crystal; space group; theory; remark; formation energy per atom [eV/atom]
GaY₂N₃; P3̄m1; PBEsol; doubtful: it includes the strain energy of another functional's geometry; -1.23